With RPBE, we obtain for the Ir$_\text{i}$ defect in Ir (Fm$\bar{3}$m, No. 225) (Ir-Ir dumbbell on Ir's site, oriented about ⟨100⟩) (remark: not checked against measurements) a formation energy of 7.98 eV. Calculations on O_i in amorphous InGaZnO$_{4}$ with a low mass density of 5.53 g/cm³ (at a site where it rests at charge 0 as a peroxide ion, with O bonded to Zn at 2.00 Å, Ga at 2.05 Å, In at 2.38 Å, and O bonded to Zn at 1.97 Å, Zn at 2.11 Å, Fermi level at the conduction band minimum, against ½O2) with hybrid DFT (HSE06) (remark: a learned potential made the glass; not checked against measurements, and a related check on crystals missed; one site in one model) yield a formation energy of the defect in the 0 charge state of 1.00 eV. Calculations on O_i defect in amorphous In-Ga-Zn oxide, cation ratio In:Ga:Zn = 1:3:2 (at a site where it rests at charge 0 as a peroxide ion, with O bonded to Ga at 1.87 Å, Zn at 2.07 Å, and O bonded to In at 2.19 Å, In at 2.25 Å, Fermi level at the conduction band minimum, against ½O2) with DFT (r2SCAN) (remark: a learned potential made the glass; not checked against measurements, and a related check on crystals missed; one site in one model) yield a formation energy of the defect in the 0 charge state of 0.90 eV and a formation energy of the defect in the -2 charge state of -1.42 eV. Calculations on a self-adsorbed Mo atom on the (211) plane of body-centred cubic Mo (ideal cut) with DFT-PBEsol (remark: not checked against measurements) yield a formation energy with respect to the bulk of 1.03 eV. Calculations on fluorine substituting for oxygen in amorphous indium gallium zinc oxide (In:Ga:Zn = 1:4:1) (at an O site originally bonded to Ga at 1.90 Å, Ga at 1.90 Å, Ga at 1.92 Å, Fermi level at the conduction band minimum, against ½F2 and ½O2) with HSE06 (relaxed in HSE06) (remark: a learned potential made the glass; not checked against measurements; one site in one model; may include the glass's own relaxation; includes a lasting rearrangement of the glass) yield a formation energy of the defect in the -1 charge state of 0.35 eV. With HISS, we obtain for nitrogen substituting for oxygen in amorphous indium gallium zinc oxide (In:Ga:Zn = 2:1:2) (mean over sites, Fermi level at the conduction band minimum, against ½N2 and ½O2) (remark: a learned potential made the glass; not checked against measurements, and a related check on crystals missed) a formation energy of the defect in the +1 charge state of 5.92 eV and a formation energy of the defect in the -1 charge state of 3.77 eV. With rev-vdW-DF2, we obtain for SiOH adsorbed on Ru(0001) (remark: this method missed its lab check) an energy of formation from H$_{2}$O(g), SiH$_{4}$(g) and H$_{2}$(g) of -2.55 eV. With rev-vdW-DF2, we obtain for TiBr adsorbed on the (110) facet of Al$_{3}$Ti with Al as the terminating layer (remark: this method missed its lab check; the program warned about an electronic state) a formation energy relative to Ti(s), HBr(g) and H$_{2}$(g) of -1.60 eV. With HSE06 (relaxed in HSE06), we obtain for interstitial O in amorphous In-Ga-Zn oxide (In:Ga:Zn = 4:2:3) (at a site where it rests at charge 0 as a peroxide ion, with O bonded to Zn at 1.91 Å, In at 2.18 Å, and O bonded to In at 2.22 Å, In at 2.28 Å, In at 2.31 Å, Fermi level at the conduction band minimum, against ½O2) (remark: a learned potential made the glass; not checked against measurements, and a related check on crystals missed; one site in one model) a formation energy of the defect in the -2 charge state of -1.21 eV. Calculations on interstitial N$_{2}$ in an amorphous In–Ga–Zn oxide with atomic ratio In:Ga:Zn = 5:1:6 (at a site beside a void where it rests at charge 0 as an N2 molecule, with N bonded to no metal, and N bonded to Zn at 2.32 Å, Fermi level at the conduction band minimum, against N2 gas) with DD-PBE0 (remark: a learned potential made the glass; not checked against measurements; without dispersion; one site in one model) yield a formation energy of the defect in the 0 charge state of 1.58 eV. Calculations on Al(N(CH3)2)2 adsorbed on Al-terminated γ-TiAl(110) with optB88-vdW//rev-vdW-DF2 (remark: the same calculation in rev-vdW-DF2 missed its lab check) yield a formation energy taking Al(s), CH$_{4}$(g), NH$_{3}$(g) and H$_{2}$(g) as the reference states of 0.76 eV. With optB88-vdW//rev-vdW-DF2, we obtain for adsorbed CH on NiSi(111) (mixed Ni/Si termination, 10.4 Si/nm² preadsorbed) (1.16 nm² cell) (remark: the same calculation in rev-vdW-DF2 missed its lab check on clean surfaces) a formation energy w.r.t. CH$_{4}$(g) + H$_{2}$(g) of 0.37 eV and an E$_{ads}$ − E$_{ads}$(clean surface), positive if weaker of -0.58 eV. With rev-vdW-DF2, we obtain for NiI adsorbed on Ni(111) (remark: this method missed its lab check) a formation energy relative to Ni(s), HI(g) and H$_{2}$(g) of -0.94 eV. With hybrid DFT (HSE06), we obtain for H interstitial in amorphous Ga-Zn-O (Ga:Zn = 5:1) (mean over 9 sites with 1 Ga around the site, Fermi level at the conduction band minimum, against ½H2) (remark: a learned potential made the glass; not checked against measurements) an E$_{f}$ (q = -1, hydride only at q = -1) of 0.60 eV. Calculations on CH$_{2}$C(CH$_{2}$)C(CH$_{2}$)CH$_{2}$ adsorbed on CsCl-type RuSi(110) with Ru/Si termination with optB88-vdW//rev-vdW-DF2 (remark: the same calculation in rev-vdW-DF2 missed its lab check) yield a formation energy w.r.t. CH$_{4}$(g) + H$_{2}$(g) of 5.85 eV. With RPBE//rev-vdW-DF2, we obtain for adsorbed Ta(NH$_{3}$)F$_{4}$ on ε-TaN(10$\bar{1}$1) (N termination) (remark: the same calculation in rev-vdW-DF2 missed its lab check) a formation energy taking Ta(s), HF(g), NH$_{3}$(g) and H$_{2}$(g) as the reference states of -6.88 eV. Calculations on H adatom on Rh(111) precovered with 2.0 CH$_{2}$CHCH$_{2}$ per nm² (1.01 nm² cell) with optB88-vdW//rev-vdW-DF2 (remark: the same calculation in rev-vdW-DF2 missed its lab check on clean surfaces) yield an E$_{form}$ (ref. H$_{2}$(g)) of -0.45 eV and an E$_{ads}$ − E$_{ads}$(clean surface), positive if weaker of 0.01 eV. Calculations on Al(CH3)3Br adsorbed on Al/Sc-terminated Al3Sc(111) with optB88-vdW//rev-vdW-DF2 (remark: the same calculation in rev-vdW-DF2 missed its lab check; an adsorbate has partly split) yield a formation energy taking Al(s), HBr(g), CH$_{4}$(g) and H$_{2}$(g) as the reference states of -0.86 eV. With rev-vdW-DF2, we obtain for Co(cyclo[CCHCHCHCH])(CO)2 adsorbed on Al/Co-terminated CoAl(110) (remark: this method missed its lab check) a formation energy taking Co(s), CH$_{4}$(g), H$_{2}$O(g) and H$_{2}$(g) as the reference states of 7.17 eV. Calculations on O interstitial in amorphous In-Ga-O (In:Ga = 2:1) (at a site where it rests at charge 0 as a peroxide ion, with O bonded to Ga at 1.96 Å, Ga at 2.23 Å, and O bonded to Ga at 1.96 Å, In at 2.28 Å, Fermi level at the conduction band minimum, against ½O2) with DFT (r2SCAN) (remark: a learned potential made the glass; not checked against measurements, and a related check on crystals missed; one site in one model) yield a formation energy of the defect in the 0 charge state of 0.94 eV and a formation energy of the defect in the -2 charge state of -0.17 eV. Calculations on Hf/N-terminated HfN(100) with adsorbed Hf(HI)(NH)I$_{2}$ with r2SCAN+rVV10//rev-vdW-DF2 (remark: the same calculation in rev-vdW-DF2 missed its lab check; the program warned about an electronic state) yield a formation energy taking Hf(s), HI(g), NH$_{3}$(g) and H$_{2}$(g) as the reference states of -7.59 eV. Calculations on NH$_{2}$ adspecies on the Si termination of tetragonal WSi$_{2}$(112) with optB88-vdW//rev-vdW-DF2 (remark: the same calculation in rev-vdW-DF2 missed its lab check) yield a formation energy w.r.t. NH$_{3}$(g) + H$_{2}$(g) of -1.11 eV. Calculations on atomic O adsorbed on Si-terminated TaSi2(10-12) with optB88-vdW//rev-vdW-DF2 (remark: the same calculation in rev-vdW-DF2 missed its lab check; the surface itself rearranges) yield a formation energy w.r.t. H$_{2}$O(g) + H$_{2}$(g) of -1.65 eV. With RPBE//rev-vdW-DF2, we obtain for AlCl2 adsorbed on Al/Rh-terminated RhAl(110) (remark: the same calculation in rev-vdW-DF2 missed its lab check) a formation energy relative to Al(s), HCl(g) and H$_{2}$(g) of -3.16 eV.